Calculated properties

- monoclinic Al3 In2 N5 (space group C2, No. 5), (100) surface, 10.9 Å film: HISS conduction band minimum below the vacuum level 2.76 eV
- orthorhombic Cd1 S2 Zn1 (space group Pmn21, No. 31), (100) surface, 5.9 Å film: r2SCAN conduction band minimum below the vacuum level 3.63 eV